DFT results

| compound | symmetry | theory | bulk modulus B0 [GPa] |
|---|---|---|---|
| monoclinic TlY2Ta3O12 | P2/c | r2SCAN | 126 |
| TlInTeO6 | P321 | r2SCAN | 147 |
| hexagonal La5Si3Br | P6_3/mcm | r2SCAN+rVV10 | 60 |
| In3SnO6 | R-3 | r2SCAN | 152 |